DFT results

Calculations on Y3Mg2Os [P4/mmm] with r²SCAN yield a ρ of 5.52 g/cm^3, an energy relative to competing phases of 18 meV atom⁻¹, an E$_{coh}$ of 4.15 eV per atom and an electronic density of states at the Fermi level N(E$_F$) of 0.46 per eV per atom.

With r²SCAN, we obtain for Sr2FeO4 [I4/mmm] a ρ of 5.38 g/cm^3, an energy relative to competing phases of -22 meV atom⁻¹, an E$_{coh}$ of 5.32 eV per atom and an electronic density of states at the Fermi level N(E$_F$) of 0.11 per eV per atom.

With r²SCAN, we obtain for orthorhombic ScMoB$_4$ [Pmma, no. 51] a ρ of 5.54 g/cm^3, an energy relative to competing phases of 74 meV atom⁻¹, an E$_{coh}$ of 6.44 eV per atom and an electronic density of states at the Fermi level N(E$_F$) of 0.25 per eV per atom.

Calculations on hexagonal Y$_3$Pt$_2$In$_3$ [P-62m, no. 189] with r2SCAN+rVV10 yield a ρ of 9.04 g/cm^3, an energy relative to competing phases of 23 meV atom⁻¹, an E$_{coh}$ of 5.15 eV per atom and an electronic density of states at the Fermi level N(E$_F$) of 0.55 per eV per atom.